Calculated properties

| compound | space group | system | functional | remark | result |
|---|---|---|---|---|---|
| bare RuAl(110) surface | - | C atom (bonded to H and 2 C, and to Ru of the surface; one of 4 alike) of intact adsorbed aniline, adsorbate coverage of 1.00 per nm² | r2SCAN ΔSCF on r2SCAN+rVV10 geometries | not checked against measurements | C 1s binding energy shift vs. gaseous aniline (reference C bonded to H and 2 C, bond lengths to non-H atoms 1.39 and 1.39 Å) after adding the work function of the surface without the adsorbate -1.09 eV; initial-state part of the C 1s shift (relative to C bonded to H and 2 C in gaseous aniline, 1.39 and 1.39 Å from its heavy neighbours, after adding the adsorbate-free surface's work function) 1.69 eV; final-state (screening) part of the C 1s shift (relative to C bonded to H and 2 C in gaseous aniline, 1.39 and 1.39 Å from its heavy neighbours, after adding the adsorbate-free surface's work function) -2.78 eV |
| low-cristobalite SiO2 (101) facet terminated by single silanols at 4.9/nm² | - | C atom (in C4H11NSi; bonded to 3 H and N) of the adsorbed product of the step O-SiMe2(NMe2)* + H → O-SiMe2(NMeCH2)* + H2 (earlier: SiMe2(NMe2)2 binds at O-H and loses NMe2 as HNMe2), adsorbate coverage of 0.61 per nm² | r2SCAN ΔSCF on r2SCAN+rVV10 geometries | not checked against measurements; the product may have lower forms | C 1s binding energy shift relative to C bonded to 3 H and one N in gas-phase SiMe2(NMe2)2 0.25 eV; C 1s BE shift (initial-state only, vs. C bound to 3 H and N in (Me2N)2SiMe2 gas) 0.84 eV; C 1s ΔE_B, final-state part (ref. C bonded to 3 H and 1 N in SiMe2(NMe2)2 gas) -0.59 eV |
| OH-terminated m-HfO2(-111) (terminal OH: 2.3 nm⁻², bridging OH: 2.3 nm⁻²) | - | C atom (in C12H30HfN3; bonded to 2 H, N and C; one of 5 alike) of the adsorbed product of the step O-H* + Hf(NEt2)4 → O-Hf(NEt2)3* + HNEt2, adsorbate coverage of 0.76 per nm² | PBEsol ΔSCF on r2SCAN+rVV10 geometries | not checked against measurements; the product may have lower forms | core-level C 1s binding-energy shift (relative to C bonded to 2 H, N and C in gaseous Hf(NEt2)4) -0.07 eV |
| bare Rh(111) surface | - | C atom (in CH3; bonded to 3 H, and to 2 Rh of the surface) of reacted GaMe3 (split into CH3Ga (on Rh) and 2 × CH3 (on Rh)), adsorbate coverage of 1.01 per nm² | r2SCAN ΔSCF on r2SCAN+rVV10 geometries | not checked against measurements; other products may be lower | work-function-corrected C 1s BE shift (adsorbate-free surface Φ added) relative to C coordinated to 3 H and one Ga in trimethylgallium (TMG) vapor -0.65 eV; initial-state part of the C 1s shift (relative to C bonded to 3 H and Ga in gaseous GaMe3, after adding the adsorbate-free surface's work function) 2.51 eV; final-state (screening) part of the C 1s shift (relative to C bonded to 3 H and Ga in gaseous GaMe3, after adding the adsorbate-free surface's work function) -3.16 eV |
| bare W(110) surface | - | C atom (in C4H10AlO; bonded to 3 H and C; one of 2 alike) of reacted AlMe2(OiPr) (split into C4H10AlO (on W) and CH3 (on W)), adsorbate coverage of 0.88 per nm² | r2SCAN ΔSCF on r2SCAN+rVV10 geometries | not checked against measurements; other products may be lower | core-level C 1s binding-energy shift (relative to C bonded to 3 H and C in gaseous AlMe2(OiPr), after adding the adsorbate-free surface's work function) -0.60 eV; initial-state part of the C 1s shift (relative to C bonded to 3 H and C in gaseous AlMe2(OiPr), after adding the adsorbate-free surface's work function) 1.45 eV; final-state (screening) part of the C 1s shift (relative to C bonded to 3 H and C in gaseous AlMe2(OiPr), after adding the adsorbate-free surface's work function) -2.05 eV |
| Ir(111) slab with a p(2×2) array of O adatoms in threefold fcc positions (¼ monolayer) | - | C atom (in C4H12NSi; bonded to 3 H and N; one of 2 alike) of reacted SiMe3(NMe2) (split into C4H12NSi (on Ir and O) and CH3 (on O)), adsorbate coverage of 0.98 per nm² | RPBE ΔSCF on r2SCAN+rVV10 geometries | not checked against measurements; other products may be lower | C 1s core-level shift vs. C bound to 3 H and N in gas-phase DMATMS after adding the work function of the adsorbate-free surface -0.37 eV |
| silicon (100) surface in the 2×1 reconstruction with one fluorine atom bonded to each dimer atom | - | C atom (in C2H5; bonded to 2 H and C, and to Si of the surface) of reacted GaEt3 (split into C4H10FGa (with F from the slab, with no bond to the surface) and C2H5 (on Si)), adsorbate coverage of 0.85 per nm² | r2SCAN ΔSCF on r2SCAN+rVV10 geometries | not checked against measurements; other products may be lower | core-level C 1s binding-energy shift (relative to C bonded to 2 H, C and Ga in gaseous GaEt3) 0.56 eV; initial-state part of the C 1s shift (relative to C bonded to 2 H, C and Ga in gaseous GaEt3) 2.20 eV; final-state (screening) part of the C 1s shift (relative to C bonded to 2 H, C and Ga in gaseous GaEt3) -1.64 eV |
| p(2×1)-O/Mo(110) (0.5 ML, threefold hollow) | - | C atom (in C6H6, which has no bond to the surface; bonded to H and 2 C; one of 6 alike) of reacted (benzene)(1,3-cyclohexadiene)ruthenium (split into C6H8Ru (on Mo and O) and C6H6 (with no bond to the surface)), adsorbate coverage of 0.89 per nm² | r2SCAN ΔSCF on r2SCAN+rVV10 geometries | not checked against measurements; other products may be lower; a charge-transfer final state, so the main line may lie higher | core-level C 1s binding-energy shift (relative to C bonded to H, 2 C and Ru in gaseous Ru(C6H6)(chd), 1.41, 1.42 and 2.21 Å from its heavy neighbours, after adding the adsorbate-free surface's work function) -1.07 eV; final-state (screening) part of the C 1s shift (relative to C bonded to H, 2 C and Ru in gaseous Ru(C6H6)(chd), 1.41, 1.42 and 2.21 Å from its heavy neighbours, after adding the adsorbate-free surface's work function) -1.59 eV |
| (0001) surface of β-Si3N4 with NH2 and NH coverages of 6.0 and 6.0 nm⁻² | - | C atom (in C6H15O3Si; bonded to 2 H, O and C; one of 3 alike) of the adsorbed product of the step N-H* + Si(OEt)4 → N-Si(OEt)3* + EtOH, adsorbate coverage of 0.67 per nm² | PBEsol ΔSCF on r2SCAN+rVV10 geometries | not checked against measurements; the product may have lower forms | core-level C 1s binding-energy shift (relative to C bonded to 2 H, O and C in gaseous Si(OEt)4) -1.12 eV |
| SiO2/4H-SiC (polar faces) | - | C atom (bonded to 1 H at 1.08 Å and 3 Si at 1.86 to 1.87 Å; bonded to the added H; 0.8 Å into the 4H-SiC from the interface at the C face (000-1) of 4H-SiC) at interstitial H (charge 0; spin moment 1 μB; 0.3 Å into the amorphous SiO2 from the interface at the C face (000-1) of 4H-SiC) in a stack | HSE06 ΔSCF | atoms' shifts narrowly missed their lab check; one small model of the interface; the mean of any spin-split line | XPS binding-energy shift of C 1s from the same atom's defect-free value -0.29 eV |
| bare TiN(100) surface | - | C atom (in C4H12NSi; bonded to 3 H and Si; one of 2 alike) of the adsorbed product of the step SiMe2(NMe2)2 → SiMe2(NMe2)* + NMe2*, adsorbate coverage of 0.86 per nm² | PBEsol ΔSCF on r2SCAN+rVV10 geometries | not checked against measurements; the product may have lower forms; the hole is probably overscreened in this small cell | work-function-corrected C 1s BE shift (adsorbate-free surface Φ added) relative to C bonded to 3 H and Si in gas-phase Me2Si(NMe2)2 -2.04 eV |
| clean α-Al2O3(0001) | - | C atom (in CH3; bonded to 3 H, and to Al of the surface; one of 2 alike) of reacted GaMe3 (split into CH3Ga (on O) and 2 × CH3 (on Al)), adsorbate coverage of 0.73 per nm² | r2SCAN ΔSCF on r2SCAN+rVV10 geometries | not checked against measurements; other products may be lower | C 1s binding energy shift with respect to C bound to 3 H and one Ga in gaseous trimethylgallium -1.75 eV; initial-state part of the C 1s shift (relative to C bonded to 3 H and Ga in gaseous GaMe3) -1.06 eV; final-state (screening) part of the C 1s shift (relative to C bonded to 3 H and Ga in gaseous GaMe3) -0.69 eV |
| bare C54-TiSi2(001) | - | C atom (bonded to 2 H, C and Ga, and to Ti of the surface) of intact adsorbed GaEt3, coverage 0.64 per nm² | RPBE ΔSCF on r2SCAN+rVV10 geometries | not checked against measurements; the thin slab distorts; the surface is metastable, as it has a lower form; at best metastable, as a reacted form is lower | core-level C 1s binding-energy shift (relative to C bonded to 2 H, C and Ga in gaseous GaEt3, after adding the adsorbate-free surface's work function) -1.67 eV |
| Ru(0001), with a quarter layer of O in hcp hollows (2×2) | - | C atom (in C7H9; bonded to H and 2 C, and to Ru of the surface; C-C 1.46 Å, C-surface Ru 2.15 Å) of the adsorbed product of the step Ru(EtCp)2 → Ru(EtCp)* + EtCp*, coverage 0.99 per nm² | r2SCAN ΔSCF on r2SCAN+rVV10 geometries | not checked against measurements; the product may have lower forms | C 1s core-level shift (CLS), vacuum-aligned by adding the adsorbate-free surface's work function, referenced to C bonded to H, 2 C and Ru in an isolated Ru(EtCp)2 molecule (heavy-neighbour distances 1.43, 1.43 and 2.18 Å) -0.90 eV; initial-state part of the C 1s shift (relative to C bonded to H, 2 C and Ru in gaseous Ru(EtCp)2, 1.43, 1.43 and 2.18 Å from its heavy neighbours, after adding the adsorbate-free surface's work function) 1.45 eV; final-state (screening) part of the C 1s shift (relative to C bonded to H, 2 C and Ru in gaseous Ru(EtCp)2, 1.43, 1.43 and 2.18 Å from its heavy neighbours, after adding the adsorbate-free surface's work function) -2.35 eV |
| 4H-SiC | P6_3mc | P dopant on a C site (P_C), 4H polytype, charge +1, on the C site with 4 Si at 1.89 Å, atom: C with 4 Si at 1.86 to 1.90 Å, 3.2 Å from the defect | PBEsol ΔSCF on r2SCAN geometries | such values missed their lab check | C 1s core-level shift relative to the same site in the perfect crystal 0.44 eV; C 1s core-level shift with respect to the site-averaged pristine bulk value 0.42 eV |
| diamond (C) | - | substitutional Y atom (Y_C), charge -1, atom: C with 3 C at 1.47 Å and 1 Y at 1.99 Å, 2.0 Å from the defect | r2SCAN ΔSCF | such values missed their lab check | C 1s core-electron binding energy shift (ΔCEBE) relative to the pristine lattice -3.75 eV; initial-state term of ΔE_B(C 1s) (defective minus perfect crystal) -3.61 eV; final-state contribution to the C 1s core-level shift relative to the perfect crystal -0.14 eV |